Within ωB97M-V/C-PCM//B3LYP-D4 with no outer waters, the aqueous equilibrium [Mn(H2O)6]²⁺ + I⁻ ⇌ [MnI(H2O)5]⁺ + H2O (remark: the same calculation in ωB97M-V/SMD missed its lab check) is found to have a log10 of the stability constant at 25 °C of 3.8. the reaction [Pd(C₂H₈N₂)(H₂O)₂]²⁺ + C₂H₈N₂ ⇌ [Pd(C₂H₈N₂)₂]²⁺ + 2 H₂O in aqueous solution (ligand, in any protonation state: ethylenediamine) was studied in ωB97M-V/C-PCM//B3LYP-D4 with no outer waters (remark: the same calculation in ωB97M-V/SMD missed its lab check), where its log10 of the stability constant at 25 °C equals 28.0. [Mn(H₃SiO₄)(H₂O)₅]⁺(aq) + H₃SiO₄⁻(aq) ⇌ [Mn(H₃SiO₄)₂(H₂O)₄](aq) + H₂O (ligand, in any protonation state: silicate) was studied in ωB97M-V/SMD//B3LYP-D4 with 12 explicit outer waters (remark: this method missed its lab check; the method's mean absolute error on like measurements is 2.5 log units), where its log10 of the stability constant at 25 °C equals 2.2 and its standard reaction Gibbs energy at 25 °C equals -12.7 kJ/mol. Within ωB97M-V/SMD//B3LYP-D4 with no outer waters, the aqueous equilibrium [Ru(C2H3O2)2(H2O)4]⁺ + C2H3O2⁻ ⇌ [Ru(C2H3O2)3(H2O)3] + H2O (ligand, in any protonation state: acetate) (remark: this method missed its lab check; the method's mean absolute error on like measurements is 9.3 log units) is found to have a log10 of the stability constant at 25 °C of 10.7 and a standard reaction Gibbs energy at 25 °C of -61.3 kJ/mol. Within PBE0-D3(BJ)/SMD//B3LYP-D4 with 12 explicit outer waters, the reaction [Mn(H₂O)₆]³⁺ + C₄H₄O₆²⁻ ⇌ [Mn(C₄H₄O₆)(H₂O)₄]⁺ + 2 H₂O in aqueous solution (ligand, in any protonation state: L-tartrate) (remark: the same calculation in ωB97M-V/SMD missed its lab check; the method's mean absolute error on like measurements is 3.3 log units) is found to have a log10 of the stability constant at 25 °C of 11.5. the aqueous equilibrium [Cu(H2O)6]²⁺ + C6H12NO4⁻ ⇌ [Cu(C6H12NO4)(H2O)2]⁺ + 4 H2O (ligand, in any protonation state: bicinate) was studied in PBE0-D3(BJ)/SMD//B3LYP-D4 with 12 explicit outer waters (remark: the same calculation in ωB97M-V/SMD missed its lab check; the method's mean absolute error on like measurements is 3.3 log units), where its log10 of the stability constant at 25 °C equals 16.5. Within ωB97M-V/SMD//B3LYP-D4 with 12 explicit outer waters, the aqueous equilibrium [Cu(H2O)6]²⁺ + C8H4O4²⁻ ⇌ [Cu(C8H4O4)(H2O)4] + 2 H2O (ligand, in any protonation state: phthalate) (remark: this method missed its lab check; the method's mean absolute error on like measurements is 2.5 log units) is found to have a log10 of the stability constant at 25 °C of 6.8 and a standard reaction Gibbs energy at 25 °C of -39.0 kJ/mol. Within LC-ωPBE-D3(BJ)/SMD//B3LYP-D4 with no outer waters, [HfCl₂(H₂O)₅]²⁺ + Cl⁻ = [HfCl₃(H₂O)₄]⁺ + H₂O in aqueous solution (remark: the same calculation in ωB97M-V/SMD missed its lab check; the method's mean absolute error on like measurements is 10.4 log units) is found to have a log10 of the stability constant at 25 °C of 10.5. Within r²SCAN-D4/SMD//B3LYP-D4 with 12 explicit outer waters, the solution-phase equilibrium H₃SiO₄⁻ + [Ce(H₃SiO₄)(H₂O)₇]²⁺ ⇌ [Ce(H₃SiO₄)₂(H₂O)₆]⁺ + H₂O (solvent: water) (ligand, in any protonation state: silicate) (remark: the same calculation in ωB97M-V/SMD missed its lab check; the method's mean absolute error on like measurements is 2.9 log units; Ce's f orbital was held fixed, which can move it by several kJ/mol) is found to have a log10 of the stability constant at 25 °C of 3.3. Within r²SCAN-D4/SMD//B3LYP-D4 with no outer waters, the complex formation step Au(C₃H₄N₂)(OH) + C₃H₃N₂⁻ ⇄ Au(C₃H₃N₂)₂⁻ + H₂O in aqueous medium (ligand, in any protonation state: pyrazole) (remark: the same calculation in ωB97M-V/SMD missed its lab check; the method's mean absolute error on like measurements is 10.1 log units) is found to have a log10 of the stability constant at 25 °C of 13.1. Within ωB97M-V/SMD//B3LYP-D4 with 12 explicit outer waters, NO₃⁻ binding to [V(H₂O)₆]³⁺ in water (giving [V(NO₃)(H₂O)₅]²⁺ + H₂O) (ligand, in any protonation state: nitrate) (remark: this method missed its lab check; the method's mean absolute error on like measurements is 2.5 log units) is found to have a log10 of the stability constant at 25 °C of -5.5 and a standard reaction Gibbs energy at 25 °C of 31.2 kJ/mol. Within r²SCAN-D4/SMD//B3LYP-D4 with no outer waters, the binding of C₃H₂O₄²⁻ to [Cd(C₃H₂O₄)(H₂O)₆] in water to give [Cd(C₃H₂O₄)₂(H₂O)₃]²⁻ and 3 H₂O (ligand, in any protonation state: malonate) (remark: the same calculation in ωB97M-V/SMD missed its lab check; the method's mean absolute error on like measurements is 10.1 log units) is found to have a log10 of the stability constant at 25 °C of 9.7. Within r²SCAN-D4/SMD//B3LYP-D4 with no outer waters, the reaction between neutral C₃H₄N₂ and the [Ag(C₃H₄N₂)(H₂O)₃]⁺ cation in water that yields [Ag(C₃H₄N₂)₂]⁺ and releases 3 H₂O (ligand, in any protonation state: pyrazole) (remark: the same calculation in ωB97M-V/SMD missed its lab check; the method's mean absolute error on like measurements is 10.1 log units) is found to have a log10 of the stability constant at 25 °C of 6.7. C₂H₃O₃⁻ binding to [Ce(H₂O)₈]³⁺ in water (giving [Ce(C₂H₃O₃)(H₂O)₇]²⁺ + H₂O) (ligand, in any protonation state: glycolate) was studied in PBE0-D3(BJ)/SMD//B3LYP-D4 with no outer waters (remark: the same calculation in ωB97M-V/SMD missed its lab check; the method's mean absolute error on like measurements is 10.0 log units), where its log10 of the stability constant at 25 °C equals 5.3. the reaction between neutral C₆H₁₈N₄ and the [Cu(H₂O)₄]⁺ cation in water that yields [Cu(C₆H₁₈N₄)]⁺ and releases 4 H₂O (ligand, in any protonation state: triethylenetetramine) was studied in ωB97M-V/C-PCM//B3LYP-D4 with no outer waters (remark: the same calculation in ωB97M-V/SMD missed its lab check), where its log10 of the stability constant at 25 °C equals 26.5. Within DLPNO-CCSD(T)/CBS//B3LYP-D4 plus ωB97M-V/SMD solvation with no outer waters, [Pd(C₂H₃O₂)(H₂O)₃]⁺(aq) + C₂H₃O₂⁻(aq) ⇌ [Pd(C₂H₃O₂)₂(H₂O)₂](aq) + H₂O (ligand, in any protonation state: acetate) (remark: the same calculation in ωB97M-V/SMD missed its lab check; the method's mean absolute error on like measurements is 9.5 log units) is found to have a log10 of the stability constant at 25 °C of 10.9. Within r²SCAN-D4/SMD//B3LYP-D4 with 12 explicit outer waters, the aqueous equilibrium [In(H3SiO4)(H2O)5]²⁺ + H3SiO4⁻ ⇌ [In(H3SiO4)2(H2O)5]⁺ (ligand, in any protonation state: silicate) (remark: the same calculation in ωB97M-V/SMD missed its lab check; the method's mean absolute error on like measurements is 2.9 log units) is found to have a log10 of the stability constant at 25 °C of 3.5. Within ωB97M-V/SMD//B3LYP-D4 with 12 explicit outer waters, the reaction of [Co(H₂O)₆]²⁺ with C₈H₄O₄²⁻ in water to give [Co(C₈H₄O₄)(H₂O)₅] and H₂O (ligand, in any protonation state: phthalate) (remark: this method missed its lab check; the method's mean absolute error on like measurements is 2.5 log units) is found to have a log10 of the stability constant at 25 °C of 3.1 and a standard reaction Gibbs energy at 25 °C of -17.6 kJ/mol. the aqueous equilibrium [Cu(H2O)4]⁺ + C6H8N3O2⁻ ⇌ [Cu(C6H8N3O2)(H2O)] + 3 H2O (ligand, in any protonation state: L-histidinate) was studied in ωB97M-V/SMD//B3LYP-D4 with 12 explicit outer waters (remark: this method missed its lab check; the method's mean absolute error on like measurements is 2.5 log units), where its log10 of the stability constant at 25 °C equals 9.7 and its standard reaction Gibbs energy at 25 °C equals -55.3 kJ/mol. Within LC-ωPBE-D3(BJ)/SMD//B3LYP-D4 with no outer waters, the aqueous equilibrium [Ni(C2H3O2)2(H2O)3] + C2H3O2⁻ ⇌ [Ni(C2H3O2)3(H2O)3]⁻ (ligand, in any protonation state: acetate) (remark: the same calculation in ωB97M-V/SMD missed its lab check; the method's mean absolute error on like measurements is 10.4 log units) is found to have a log10 of the stability constant at 25 °C of 3.0. [Pt(C₃H₄N₂)(H₂O)₃]²⁺ + C₃H₄N₂ ⇌ [Pt(C₃H₄N₂)₂(H₂O)₂]²⁺ + H₂O in water (ligand, in any protonation state: imidazole) was studied in PBE0-D3(BJ)/SMD//B3LYP-D4 with 12 explicit outer waters (remark: the same calculation in ωB97M-V/SMD missed its lab check; the method's mean absolute error on like measurements is 3.3 log units), where its log10 of the stability constant at 25 °C equals 15.0. the ligand-exchange equilibrium [Ce(H₂O)₈]³⁺ + C₂O₄²⁻ ⇄ [Ce(C₂O₄)(H₂O)₇]⁺ + H₂O in aqueous medium (ligand, in any protonation state: oxalate) was studied in ωB97M-V/SMD//B3LYP-D4 with no outer waters (remark: this method missed its lab check; the method's mean absolute error on like measurements is 9.3 log units), where its log10 of the stability constant at 25 °C equals 14.2 and its standard reaction Gibbs energy at 25 °C equals -81.1 kJ/mol. Within LC-ωPBE-D3(BJ)/SMD//B3LYP-D4 with no outer waters, the displacement of 2 H₂O from aqueous [Cr(C₂H₈NO)(OH)(H₂O)₄]³⁺ by one C₂H₇NO to form [Cr(C₂H₇NO)(C₂H₈NO)(OH)(H₂O)₂]³⁺ (ligand, in any protonation state: ethanolamine) (remark: the same calculation in ωB97M-V/SMD missed its lab check; the method's mean absolute error on like measurements is 10.4 log units) is found to have a log10 of the stability constant at 25 °C of 10.4. Within LC-ωPBE-D3(BJ)/SMD//B3LYP-D4 with no outer waters, the aqueous equilibrium [Fe(C3H4N2)2(H2O)4]³⁺ + C3H4N2 ⇌ [Fe(C3H4N2)3(H2O)3]³⁺ + H2O (ligand, in any protonation state: imidazole) (remark: the same calculation in ωB97M-V/SMD missed its lab check; the method's mean absolute error on like measurements is 10.4 log units) is found to have a log10 of the stability constant at 25 °C of 6.7.